Calculated properties

| Compound | Space group | Method | Result |
|---|---|---|---|
| K1 Rb1 Te1 | P4/nmm, no. 129 | AMSET without the carriers' screening of phonons (r²SCAN's bands fitted to HSE06's, with spin-orbit coupling) | mobility of holes at 600 K by AMSET 1 cm²/(V s); peak power factor with holes at 600 K by AMSET 1.0 μW/(cm K²); Seebeck coefficient with 10¹⁹ holes per cm³ at 600 K by AMSET 445 μV/K; peak figure of merit with holes at 600 K for an assumed lattice 0.06; mobility of holes at 600 K by AMSET along the second-best axis 1 cm²/(V s); rate at which polar phonons scatter holes in the pure crystal at 600 K 897.8 per ps |
| tetragonal lanthanum orthovanadate | - | DFT-r2SCAN | density 4.62 g/cm³; energy above competing phases -172 meV/atom; cohesive energy 6.61 eV/atom |
| ZrP2 | Pnma | DFT-r2SCAN | bulk modulus 131 GPa |
| Ti3MoAl2 | P-3m1 | DFT-r2SCAN | formation energy -0.42 eV per atom |